DFT results

r2SCAN gives barylite-2O BaBe2Si2O7 a F_vib(50 K) of 98 meV atom⁻¹, a F_vib(100 K) of 96 meV atom⁻¹, a F_vib(200 K) of 90 meV atom⁻¹, a F_vib(298 K) of 78 meV atom⁻¹, a F_vib(600 K) of 12 meV atom⁻¹ and a F_vib(1000 K) of -126 meV atom⁻¹.
r²SCAN+SOC predicts that electrons in ThTa2O7 (C2/m) has a largest ratio of power factor to scattering time at 300 K of 9.0 ×10¹⁰ W/(m K² s), a largest ratio of power factor to scattering time at 600 K of 18 ×10¹⁰ W/(m K² s) and a largest ratio of power factor to scattering time at 900 K of 25 ×10¹⁰ W/(m K² s).
r²SCAN+U predicts that Bi2Fe4O9 (Pbam) has a magnetic moment of 0.0 μB/atom.
r2SCAN predicts that K2Ti(IO3)6 (R-3) has an rms displacement of K along c at 298 K of 0.150 angstrom, a u_rms of K perpendicular to c at 298 K of 0.140 angstrom, an rms displacement of Ti along c at 298 K of 0.106 angstrom, a u_rms of Ti perpendicular to c at 298 K of 0.099 angstrom, an rms displacement of I along c at 298 K of 0.097 angstrom and a u_rms of I perpendicular to c at 298 K of 0.098 angstrom.